Hf3IrAl3Si2 (space group No. 189) / DFT-r2SCAN / CIELAB lightness L*: 79 / a* (CIELAB colour): -2 / color parameter b*: 6 / CIE 1976 a,b chroma: 7
Zr3RhPd2Zn3 (space group P-62m) / DFT-r2SCAN / CIELAB lightness L*: 78 / a* (CIELAB colour): -1 / color parameter b*: -1 / CIE 1976 a,b chroma: 2
ZrTa4Ru5 (space group No. 123) / DFT-r2SCAN / CIELAB lightness L*: 77 / a* (CIELAB colour): 0.00 / color parameter b*: -3 / CIE 1976 a,b chroma: 3
HfIn2 (space group Pnma) / DFT-r2SCAN / CIELAB lightness L*: 78 / a* (CIELAB colour): 1 / color parameter b*: 0.00 / CIE 1976 a,b chroma: 1
TbNb6Sn6 (space group No. 191) / DFT-r2SCAN / CIELAB lightness L*: 75 / a* (CIELAB colour): 2 / color parameter b*: 3 / CIE 1976 a,b chroma: 4
CrRuPt2 (space group No. 123) / DFT-r2SCAN / CIELAB lightness L*: 84 / a* (CIELAB colour): 0.00 / color parameter b*: -3 / CIE 1976 a,b chroma: 3
Pd8TeSe2 (space group C2/m) / DFT-r2SCAN / CIELAB lightness L*: 77 / a* (CIELAB colour): 0.00 / color parameter b*: 5 / CIE 1976 a,b chroma: 5
YbCo2Al8 (space group No. 55) / DFT-r2SCAN / CIELAB lightness L*: 78 / a* (CIELAB colour): 2 / color parameter b*: 2 / CIE 1976 a,b chroma: 2
RhCu2Zn5 (space group No. 139) / DFT-r2SCAN / CIELAB lightness L*: 80 / a* (CIELAB colour): 13 / color parameter b*: 10 / CIE 1976 a,b chroma: 16
filled beta-Mn-type Mo3Re2C / DFT-r2SCAN / CIELAB lightness L*: 83 / a* (CIELAB colour): -1 / color parameter b*: 5 / CIE 1976 a,b chroma: 5
Cu8AuAl2 (space group C2/m) / DFT-r2SCAN / CIELAB lightness L*: 84 / a* (CIELAB colour): 8 / color parameter b*: 10 / CIE 1976 a,b chroma: 13
Zr2As (space group No. 62) / DFT-r2SCAN / CIELAB lightness L*: 75 / a* (CIELAB colour): 2 / color parameter b*: 4 / CIE 1976 a,b chroma: 4
CoCu7 (space group No. 225) / DFT-r2SCAN / CIELAB lightness L*: 88 / a* (CIELAB colour): 0.00 / color parameter b*: 9 / CIE 1976 a,b chroma: 9
YGa3 (space group R-3m) / DFT-r2SCAN / CIELAB lightness L*: 86 / a* (CIELAB colour): 0.00 / color parameter b*: 2 / CIE 1976 a,b chroma: 2
Sc4SiPTe2 (space group No. 10) / DFT-r2SCAN / CIELAB lightness L*: 68 / a* (CIELAB colour): 4 / color parameter b*: 1 / CIE 1976 a,b chroma: 4
Ag12ZnAl6 (space group No. 148) / DFT-r2SCAN / CIELAB lightness L*: 88 / a* (CIELAB colour): 1 / color parameter b*: 3 / CIE 1976 a,b chroma: 3
NaTi3Bi5 (space group P6/mmm) / r2SCAN+rVV10 / CIELAB lightness L*: 72 / a* (CIELAB colour): -2 / color parameter b*: 0.00 / CIE 1976 a,b chroma: 2
Sr3Ir2Ga4 (space group No. 12) / DFT-r2SCAN / CIELAB lightness L*: 77 / a* (CIELAB colour): 0.00 / color parameter b*: 5 / CIE 1976 a,b chroma: 5
MgTiIrGa (space group No. 216) / DFT-r2SCAN / CIELAB lightness L*: 75 / a* (CIELAB colour): 12 / color parameter b*: 0.00 / CIE 1976 a,b chroma: 12
CdBiSb (space group No. 1) / r2SCAN+rVV10 / CIELAB lightness L*: 89 / a* (CIELAB colour): 1 / color parameter b*: 1 / CIE 1976 a,b chroma: 1
Sr2Ca3Si7 (space group P-62m) / DFT-r2SCAN / CIELAB lightness L*: 67 / a* (CIELAB colour): 0.00 / color parameter b*: -7 / CIE 1976 a,b chroma: 7
TeSe (space group No. 63) / r2SCAN+rVV10 / CIELAB lightness L*: 97 / a* (CIELAB colour): 0.00 / color parameter b*: 1 / CIE 1976 a,b chroma: 1
Th2Zn2In (space group No. 65) / DFT-r2SCAN / CIELAB lightness L*: 86 / a* (CIELAB colour): -1 / color parameter b*: 1 / CIE 1976 a,b chroma: 1
SrPdO(PO4) (space group No. 15) / DFT-r2SCAN / CIELAB lightness L*: 52 / a* (CIELAB colour): -14 / color parameter b*: -4 / CIE 1976 a,b chroma: 15
Y6AgAu5 (space group No. 65) / DFT-r2SCAN / CIELAB lightness L*: 68 / a* (CIELAB colour): 8 / color parameter b*: 11 / CIE 1976 a,b chroma: 14
Pd3PtZn (space group No. 15) / DFT-r2SCAN / CIELAB lightness L*: 84 / a* (CIELAB colour): 0.00 / color parameter b*: 4 / CIE 1976 a,b chroma: 4
ZrTaNb2 (space group Fm-3m) / DFT-r2SCAN / CIELAB lightness L*: 73 / a* (CIELAB colour): 14 / color parameter b*: -2 / CIE 1976 a,b chroma: 14
LaIr2Si2N (space group No. 139) / DFT-r2SCAN / CIELAB lightness L*: 65 / a* (CIELAB colour): 0.00 / color parameter b*: 0.00 / CIE 1976 a,b chroma: 0.00
LaCoGe3 (space group No. 107) / DFT-r2SCAN / CIELAB lightness L*: 80 / a* (CIELAB colour): -1 / color parameter b*: 7 / CIE 1976 a,b chroma: 7
SrPd2Ga3 (space group Cmcm) / DFT-r2SCAN / CIELAB lightness L*: 80 / a* (CIELAB colour): -2 / color parameter b*: 4 / CIE 1976 a,b chroma: 5
La2AuAl6Ge4 (space group No. 166) / DFT-r2SCAN / CIELAB lightness L*: 74 / a* (CIELAB colour): 1 / color parameter b*: -1 / CIE 1976 a,b chroma: 2
Zr10RhSb5 (space group I422) / DFT-r2SCAN / CIELAB lightness L*: 73 / a* (CIELAB colour): 4 / color parameter b*: 5 / CIE 1976 a,b chroma: 7